Computed values

As2 Au1 K5 (P6₃/mmc), (101̄0) biaxial strain, ε = +1.6%; CHGNet 0.3.0 (machine-learned potential); energy relative to the unstrained cell 1.155 meV/atom; mean in-plane stress, positive in tension 0.315 GPa
3R-WS₂ (R3m), ε_[112̄0] = -1.6%, uniaxial; MACE-MPA-0+D3(BJ) (machine-learned potential); energy relative to the unstrained cell 3.720 meV/atom; uniaxial stress, positive in tension -4.288 GPa
Pd2TeSeS2 (Pc), +1.2% uniaxial strain along [001]; GGA-PBEsol (remark: doubtful: it relaxed to a cell whose proportions differ from the given one's by over 8%); energy relative to the unstrained cell 0.119 meV/atom; uniaxial stress, positive in tension 0.130 GPa
ordered PbHf₀.₅Ti₀.₅O₃ (Pmm2), +1.6% biaxial strain parallel to (001), zero out-of-plane strain; MACE-MPA-0 (machine-learned potential); energy relative to the unstrained cell 6.864 meV/atom; mean in-plane stress, positive in tension 4.746 GPa
alpha-alane (AlH₃), uniaxial ε_[0001] = +2%, ε⊥ = 0; PET-OMAD-S (machine-learned potential); energy relative to the unstrained cell 0.960 meV/atom; uniaxial stress, positive in tension 1.957 GPa
ordered Ga₀.₅Al₀.₅Sb (R3m), (0001) biaxial strain, ε = +2%; PET-MAD-S 1.6 (machine-learned potential); energy relative to the unstrained cell 7.812 meV/atom; mean in-plane stress, positive in tension 2.074 GPa
Ruddlesden-Popper Sr₂SnO₄ (I4/mmm), (100) biaxial strain, ε = +2.4%; SevenNet-0 (machine-learned potential); energy relative to the unstrained cell 13.32 meV/atom; mean in-plane stress, positive in tension 5.559 GPa
Mo1 S1 Se1 (P6̄m2), (0001) biaxial strain, ε = -1.5%; PET-OMat-S+D3(BJ) (machine-learned potential); energy relative to the unstrained cell 6.318 meV/atom; mean in-plane stress, positive in tension -3.727 GPa
NaCl-type SnSe, (110) biaxial strain, ε = +2.4%; GGA-PBE; energy relative to the unstrained cell 8.828 meV/atom; mean in-plane stress, positive in tension 2.065 GPa
In1 N3 Sc2 (Immm), ε_[100] = -2.4%, uniaxial; SevenNet-l3i5 (machine-learned potential); energy relative to the unstrained cell 6.585 meV/atom; uniaxial stress, positive in tension -7.362 GPa
beta-FeB (Pnma), (001) biaxial strain, ε = +2.4%; GGA-PBE (remark: doubtful); energy relative to the unstrained cell 13.69 meV/atom
TiO2 (P6422), -1% biaxial strain in the (0001) plane; Buckingham (force field); energy relative to the unstrained cell 0.490 meV/atom; mean in-plane stress, positive in tension -0.366 GPa
Cl6 Ni1 Ru1, atomically thin sheet, strained -1% along both in-plane axes; GGA-PBEsol; energy relative to the unstrained cell 1.926 meV/atom; mean in-plane stress, positive in tension -0.627 N/m
Al2 Co6 Fe3 In1 (Immm), (001) biaxial strain, ε = -2.4%; MACE-MPA-0 (machine-learned potential); energy relative to the unstrained cell 19.17 meV/atom; mean in-plane stress, positive in tension -11.12 GPa
In1 N1, (0001) biaxial strain, ε = +1.5%; GGA-PBE; energy relative to the unstrained cell 4.895 meV/atom; mean in-plane stress, positive in tension 3.354 GPa
alpha-quartz BeF₂, (0001) biaxial strain, ε = +1.5%; GGA-PBEsol; energy relative to the unstrained cell -0.059 meV/atom; mean in-plane stress, positive in tension 0.674 GPa
calcium-ferrite-type CaCo₂O₄, ε_[100] = -0.5%, uniaxial; GGA-PBEsol; energy relative to the unstrained cell 0.245 meV/atom; uniaxial stress, positive in tension -1.411 GPa
ε-FeSi (P2₁3), (111) biaxial strain, ε = -0.5%; GGA-PBE; energy relative to the unstrained cell 0.878 meV/atom; mean in-plane stress, positive in tension -2.439 GPa
ordered WSe₁.₅S₀.₅, atomically thin sheet, strained +2% along both in-plane axes; r2SCAN+rVV10; energy relative to the unstrained cell 12.19 meV/atom; mean in-plane stress, positive in tension 3.098 N/m
ordered Hg₀.₂₅Zn₀.₇₅Te (P3m1), (112̄0) biaxial strain, ε = +3%; PET-MAD-S 1.6 (machine-learned potential); energy relative to the unstrained cell 14.22 meV/atom; mean in-plane stress, positive in tension 2.437 GPa
rhombohedral GeTe, -2.4% biaxial strain parallel to (0001), zero out-of-plane strain; LDA; energy relative to the unstrained cell 13.18 meV/atom; mean in-plane stress, positive in tension -3.563 GPa
Cd2 S1 Te2 Zn1 (Imm2), (001) biaxial strain, ε = +1%; Stillinger-Weber (force field); energy relative to the unstrained cell 1.176 meV/atom; mean in-plane stress, positive in tension 0.661 GPa
ordered Sc₀.₅In₀.₅N (R3̄m), ε_[0001] = -0.75%, uniaxial; SevenNet-0 (machine-learned potential); energy relative to the unstrained cell 0.513 meV/atom; uniaxial stress, positive in tension -1.793 GPa
ordered Sn₀.₅₆₂₅Si₀.₄₃₇₅ (Cm), +3.6% biaxial strain parallel to (001), zero out-of-plane strain; GGA-PBEsol; energy relative to the unstrained cell 26.52 meV/atom; mean in-plane stress, positive in tension 3.953 GPa